amorphous InGaZnO₄, O atom (bonded to 1 In, 1 Ga and 2 Zn; 2.91 Å from the defect) at an O vacancy holding one H (charge -1; as H on metal; the missing O was bonded to 1 In and 3 Zn; nearest metals In at 1.4 Å, Zn at 2.2 Å, Zn at 2.4 Å, Zn at 3.0 Å and In at 3.2 Å)
functional: r²SCAN
remark: such values missed their lab check; a learned potential made the glass; metals trap two of the electrons, and in HSE06 such forms are almost never as stable as charge +1; includes a lasting rearrangement of the glass
nuclear quadrupole coupling constant C_Q of ¹⁷O: 3.16 MHz
ηQ: 0.80